First-principles data

Compound & System & Functional & Remark & Energy of the transition state with respect to the separated reactants [eV] & Activation energy Ea referenced to the adsorbed state [eV] \\
\hline
a-SiO2 with a surface OH coverage of 4.1 per nm² & reaction O-[C6H15Si]* + MoO2Cl2 → O-MoOCl2(O[C6H15Si])* at a full inhibitor layer of butyl(dimethylamino)dimethylsilane (bound by SiMe2(nBu)(NMe2) + H* → SiC6H15* + C2H7N; 2.1 per nm²), less one molecule per cell,, A = 1.45 nm² per cell & optB88-vdW//r²SCAN+rVV10 & not checked against measurements; an unconfirmed saddle; one patch of a glass that a learned potential made; the slab has a lower form & 0.72 & 1.47 \\